Formula  Symmetry  Case  Functional  Result
InCu2O4  I41/a, no. 88  -  PBEsol  magnetic moment 0.0 μB per atom
WLi4O5  I4, no. 79  -  HSE06  modulus of rigidity (Hill average) 52.41 GPa; Young's modulus (Voigt–Reuss–Hill average) 123.5 GPa; elastic stiffness c11 92.05 GPa; elastic stiffness c12 26.93 GPa; elastic stiffness c13 61.44 GPa; elastic stiffness c33 134.9 GPa
Ba5Hg  C2/m  -  PET-OMat-S (machine-learned potential)  bulk modulus K 10 GPa
ZrTi2Se5Te  P3m1, no. 156  under biaxial strain of -3% in the (0001) plane  LDA  density of states N(E) averaged over approximately EF ± 0.2 eV 0.328 states/eV per atom